Computed values

- NiPtIr2Si4 in Pm: PBE mean radius of the first coordination shell around the iridium site 2.564 Å
- Ir3Fe3AsP2 in Pm: PBE mean radius of the first coordination shell around the iridium site 2.722 Å